compound  symmetry  functional  anisotropic Eliashberg T$_{c}$ (r2SCAN) [K]  experimental value
MgTiRhIr  F-43m  anisotropic Eliashberg theory in r²SCAN  0.0  -
ErNb$_{3}$C$_{4}$  R-3m  anisotropic Eliashberg theory in r²SCAN  21.3  -
BaAlSi  P-6m2  anisotropic Eliashberg theory in r²SCAN  4.4  -
YMgPb  I4/mmm  anisotropic Eliashberg theory in r²SCAN  0.0  -
ZrHCl  R-3m  anisotropic Eliashberg theory in r²SCAN  3.5  -
LaRu2CP  Cmcm  anisotropic Eliashberg theory in r²SCAN  0.0  -
PbNbS$_{2}$  P-6m2  anisotropic Eliashberg theory in r²SCAN  0.3  -
Nb$_{2}$CuZn$_{3}$  R-3m  anisotropic Eliashberg theory in r²SCAN  0.2  -
Pd3Cd  I4/mmm  anisotropic Eliashberg theory in r²SCAN  0.0  -
Sc2BeZn  Fm-3m  anisotropic Eliashberg theory in r²SCAN  0.3  -
LiAuSn  P63/mmc  anisotropic Eliashberg theory in r²SCAN  1.7  -
MgZr6CdAl2  Cmmm  anisotropic Eliashberg theory in r²SCAN  2.2  -
PtCuBe2  P4/mmm  anisotropic Eliashberg theory in r²SCAN  3.1  -
LiAl$_{3}$  I4/mmm  anisotropic Eliashberg theory in r²SCAN  1.7  -
YNb$_{4}$TcRu$_{4}$  P4/m  anisotropic Eliashberg theory in r²SCAN  5.8  -
rock-salt ZrN  Fm-3m  anisotropic Eliashberg theory in r²SCAN  14.3  superconducting temperature 9.5 K (half of normal resistance lost)
Th$_{2}$CH$_{3}$  P-3m1  anisotropic Eliashberg theory in r²SCAN  15.7  -
AlB2-type YB$_{2}$  -  anisotropic Eliashberg theory in r²SCAN  1.1  -
Ir$_{3}$Be$_{2}$Si  P-3m1  anisotropic Eliashberg theory in r²SCAN  0.0  -
PdInGaTe$_{3}$  P3m1  anisotropic Eliashberg theory in r²SCAN  4.8  -
fluorite-type PtGa$_{2}$  Fm-3m  anisotropic Eliashberg theory in r²SCAN  2.3  superconducting temperature 1.8 K (CaF2 type)
Zr$_{4}$Ni$_{4}$TlPb$_{3}$  P-43m  anisotropic Eliashberg theory in r²SCAN  0.0  -
NaCuH$_{3}$  I4/mcm  anisotropic Eliashberg theory in r²SCAN  5.2  -
Ra4Ba  I4/m  anisotropic Eliashberg theory in r²SCAN  0.0  -